Crystal	Case	Method	Remark	Result
Hf diffusing along the (11-21)[1-100] STGB of hcp Ru	-	GGA-PBEsol	the same calculation in r2SCAN missed its lab check	energy of substitutional Hf relative to the lowest-energy Hf configuration there 0.00 eV; energy difference between the substitutional Hf–vacancy pair on Ru sites and the most stable state of Hf there 1.53 eV
Hf diffusion along the Si-terminated 3C-SiC(111)/Cu(111) coincidence interface	matched at 13:9 surface cells, rotated by 13.9°, SiC strained by -1.4% and -1.4%	GGA-PBEsol	the same calculation in r2SCAN missed its lab check; an idealized interface	energy of substitutional Hf relative to the lowest-energy Hf configuration there 0.00 eV; energy difference between the substitutional Hf–vacancy pair on Cu sites and the most stable state of Hf there 0.81 eV